First-principles data

formula; symmetry; theory; result
In3TiO6; R3, No. 146; PBEsol; "elastic stiffness constant C13 106.7 GPa; elastic stiffness constant C33 168.5 GPa; elastic stiffness constant C44 52.36 GPa; max. atomic spin moment ms 0.236 μB"
AlPd; R-3m, No. 166; r2SCAN; "elastic stiffness constant C13 104.4 GPa; elastic stiffness constant C33 333.4 GPa; elastic stiffness constant C44 57.54 GPa; isotropic Poisson ratio (VRH) 0.335; longitudinal sound speed in the polycrystalline material 5.562 km/s; transverse wave speed cT in a polycrystalline solid 2.768 km/s"